DFT results

Compound; Symmetry; Case; Method; Result
Pd6InSb; P-6m2; Zn substituting for In, 1 in 6; HSE06; substitution energy E_sub 0.54 eV
Y₄Au₃Zn; P4/mmm; (110) surface, 10.1 Å slab; HSE06; electronic density of states near the Fermi level (within about 0.2 eV) 0.658 states/eV per atom
Y₄C₂Te; R3̄m; (112̄0) surface, 5.5 Å slab; PBEsol; surface formation energy 1.25 J m⁻²
SrCaAg₂; Pmma; -; LDA; electronic density of states near the Fermi level (within about 0.4 eV) 0.555 states/eV per atom